DFT results

monoclinic Sc3H2FBr3I3 in No. 8 by LAK (remark: doubtful: it includes the strain energy of another functional's geometry) => energy of mixing from ScHBrI and ScFBrI in the R3m structure -2.153 meV/atom